Calculated properties

[r2SCAN] Fe2Al (space group P-3m1): modulus of rigidity (G) = 82.9 GPa, Young's modulus = 211 GPa, Poisson's ratio = 0.27, D_calc = 6.23 g/cm^3, B = 155 GPa, universal anisotropy factor AU = 2.9
[r2SCAN+U] Fe1 Ir1 Mg1 O6 (space group P3̄1c, trigonal): modulus of rigidity (G) = 87.9 GPa, Young's modulus = 225 GPa, Poisson's ratio = 0.28, D_calc = 6.58 g/cm^3, B = 167 GPa, universal anisotropy factor AU = 0.18